Computed values

optPBE-vdW gives ScNbB3 [Cmcm] (remark: doubtful: it includes the strain energy of another functional's geometry) a ΔE_f of -0.81 eV per atom.

MACE-MPA-0 (machine-learned potential) gives WAlO4(110) surface [C2/m] (9.7 Å thin film) (remark: doubtful) a surface energy per unit area of 1.09 J/m².

r2SCAN meta-GGA predicts that O substituting for B (site 1 of 4) in FeNi5B6 [Amm2] (1 in 18) has an electronic density of states near the Fermi level (within about 0.4 eV) of 0.353 states/eV per atom, a spin polarisation in the vicinity of the Fermi level of -6.26 %, a M_tot per cell of 4.96 Bohr magnetons and a maximum local spin moment of 1.792 Bohr magnetons.

SevenNet-l3i5 (machine-learned potential) gives a neutral As vacancy (VAs) (site 2 of 4) in Ga2Al5BAs8 [Fmm2] (32-atom cell, μ_i = μ_i(pure element)) a formation enthalpy of 3.16 eV.

HSE06 hybrid DFT predicts that Hf substituting for Nb (site 4 of 4) in Ta3Nb4N7 [Amm2] (25% Hf) has an electronic density of states near the Fermi level (within about 0.4 eV) of 0.169 states/eV per atom.

DFT (PBEsol) predicts that SrFeN2 [P21/c] has a computed bandgap of 0.00 eV.

r2SCAN meta-GGA gives La5AgZn4 [P4/mmm] a lattice constant a of 3.777 Å, a lattice constant c of 18.72 Å, a crystal density of 6.614 g cm⁻³, a mean nearest-neighbour distance of 3.249 Å and a shortest interatomic distance of 3.228 Å.

DFT (PBEsol) predicts that Zr substituting for Hf (ZrHf) in Hf4InSn [P4/mcc] (1/16 substitution) has an energy of substitution of -0.22 eV.

v2-sregTM predicts that a neutral C interstitial defect (C_i) in HfAs [R3m] (supercell of 28 atoms) has an electronic density of states near the Fermi level (within about 0.4 eV) of 0.297 states/eV per atom.

SevenNet-0 (machine-learned potential) predicts that a neutral Te vacancy (VTe) (6-fold site) in ScAgTe2 [R3m] (28-atom cell, μ_i = μ_i(pure element)) has a formation enthalpy of 2.00 eV.

r2SCAN meta-GGA predicts that P substituting for O in cubic BaZrO3 [Pm-3m] (1 in 24) has an average distance from the impurity site to the 2 nearest atoms of 2.440 Å and a relative change in volume per atom of 3.026 %.

r2SCAN meta-GGA gives W substituting for Ti (WTi) in Heusler TiCo2Al [Fm-3m] (dopant: W, 25%) an electronic density of states near the Fermi level (within about 0.4 eV) of 0.316 states/eV per atom, a spin polarisation in the vicinity of the Fermi level of 89.65 %, a M_tot per cell of 6 Bohr magnetons and a maximum local spin moment of 1.010 Bohr magnetons.

HSE06 hybrid DFT gives the (100) surface of Sc5GeTe4 [I4/m] (13.7 Å film) an E_vac − E_F of 3.08 eV.

AM05 predicts that MgCdHf2Pt3 [Pm] (remark: doubtful: it includes the strain energy of another functional's geometry) has a ΔE_f of -0.75 eV per atom.

DFT (PBEsol) predicts that Ti2Mo5(0001) surface [R-3m] (19.1 Å thin film) has a surface energy per unit area of 3.48 J/m².

DFT (PBEsol) gives Cl substituting for Se (ClSe) in Hg2Zn2SeTe3 [R3m] (1/4 substitution) an energy of substitution of 0.21 eV.

HSE06 hybrid DFT gives a neutral Mo vacancy in TiMo2TaS8 [P-6m2] (36-atom cell, from the pure elements) (remark: doubtful: it includes the strain energy of another functional's geometry) a formation enthalpy of 6.41 eV.

rMS-RPBEl predicts that Ca2Pd4InSn(10-10) surface [P-3m1] (3.9 Å thin film) has an E_vac − E_F of 3.16 eV.

HISS gives Sc3TlB [R-3m] an electronic density of states near the Fermi level (within about 0.4 eV) of 0.589 states/eV per atom.

r2SCAN-L predicts that BaSr3Sn2O8 [Amm2] (remark: doubtful: it includes the strain energy of another functional's geometry) has a ΔE_f of -2.55 eV per atom.

LAK predicts that Ga substituting for Zn (GaZn) (site 2 of 3) in MgZnSe2 [P1] (1/6 substitution) (remark: doubtful) has a M_tot per cell of 0.333 Bohr magnetons and a maximum local spin moment of 0.108 Bohr magnetons.

DFT (PBEsol) predicts that LaIr2PdAl4(10-10) surface [R-3m] (3.7 Å thin film) (remark: doubtful) has an electronic density of states near the Fermi level (within about 0.2 eV) of 0.567 states/eV per atom.

PET-OMat-S (machine-learned potential) predicts that GaAl2P2Sb(100) surface [I-4m2] (10.0 Å thin film) has a surface energy per unit area of 0.63 J/m².

r2SCAN meta-GGA gives ZrVGe(001) surface [I4/mmm] (7.2 Å thin film) an E_vac − E_F of 3.00 eV.